DFT results

Formula  Space group  Functional  Calculated band gap Eg [eV]
Rb2HgF4  I4/mmm  rev-vdW-DF2  1.80
RbSnTeCl  Pmn2_1  DFT-HSE06  1.27